{"compound": "CuTiO3", "space_group": "C2/m", "method": "r2SCAN+U", "remark": "without LO-TO splitting", "highest zone-center phonon [cm-1]": 741}
{"compound": "rhombohedral BaCeO3", "method": "r2SCANh", "remark": "without LO-TO splitting", "highest zone-center phonon [cm-1]": 701}